Calculated properties

- cubic diamond (C), Ni_{C} defect, charge -2, spin 1, about C3v symmetry, nucleus: C with 4 C at 1.53 to 1.55 Å, 3.92 Å from the atom with the most spin, mean of 6 alike: r²SCAN on HSE06 geometries local spin population from Voronoi analysis 0.022 electrons
- Os2Al3 (I4/mmm, tetragonal), suspended (110)-oriented film, 1.1 nm in thickness,, 5-monolayer film, J ∥ [1-10], 300 K: PBEsol on rescaled r²SCAN geometries (remark: not checked against measurements) ballistic Landauer conductance per unit width at μ − E_F = -0.2 eV 7.50 G₀/nm, ballistic Landauer conductance per unit width at μ − E_F = -0.1 eV 8.74 G₀/nm, ballistic Landauer conductance per unit width at μ − E_F = +0.1 eV 6.91 G₀/nm, ballistic Landauer conductance per unit width at μ − E_F = +0.2 eV 5.87 G₀/nm
- hydroxylated monoclinic ZrO2(-111), with 2.3 terminal OH, 2.3 bridging OH and 2.3 H2O per nm², etch step *Zr + *OH + HCl(g) + H2O(g) → *Zr-Cl + H2O(g) + H2O(g) (HCl turning OH into H2O, with H2O as the proton's relay), 1.33 nm² cell: rev-vdW-DF2//r²SCAN+rVV10 (remark: not checked against measurements) total binding energy of the two coadsorbed reactants relative to the free molecules and surface (negative if bound) -1.25 eV, net energy change from isolated reactants to isolated products -0.37 eV, rxn energy (sep. reactants → sep. products, best site found) -0.44 eV, ΔE_rxn from isolated reactants to adsorbed products (before desorption) -1.84 eV, ΔE_des for removal of both gas-phase products 1.47 eV
- CaF2 (Fm-3m, cubic), N_{i} defect, ground-state configuration along the migration path: r2SCAN (remark: a rival form or path lies close; not checked against measurements) defect relaxation volume in charge state -1 at E_F = E_VBM 13.3 Å3, V_rel (q = -1, E_F = CBM) 2.5 Å3
- V_O + H near the interface of a-La2O3 on a-SiO2, a-La2O3 side of interface 1, d = 6.1 Å: HISS (remark: one site in one model; a metastable level in HSE06; the passivant doesn't stay bonded at the defect; includes a wider rearrangement of the stack; its depth differs with its charge; the same calculation in HSE06 missed its lab check) (+2/+1) charge transition level above the a-La2O3 VBM 2.96 eV
- N-on-O substitutional defect near the amorphous Al2O3/amorphous InGaZnO4 heterointerface, mixed Al/In coordination (2 Al, 2 In), 0.4 Å inside a-Al2O3 from interface 2: HISS (remark: one site in one model; includes a wider rearrangement of the stack; the same calculation in HSE06 missed its lab check) effective correlation energy U_eff at charge state +1 -0.36 eV, effective correlation energy U_eff at charge state 0 -0.21 eV
- O-vacancy defect with NH added, near the a-HfO2/a-SiO2 heterointerface, a-SiO2 side of interface 1, d = 5.5 Å: HSE06 (remark: one site in one model) integrated spin density in charge state +1 1 Bohr magnetons, largest atomic Hirshfeld spin population, on N, charge state +1 0.66 Bohr magnetons
- the reaction MoO2Br2* → MoO2Br* + Br* on Si-terminated Mo3Si(110) precovered with 7.4 Br per nm², 1.35 nm² cell: rev-vdW-DF2 (remark: this method missed its lab check on clean surfaces' barriers; only an estimate, as no saddle converged) activation energy (E_a) relative to the adsorbed reactant state 1.37 eV, TS energy vs. gas-phase reactant 1.01 eV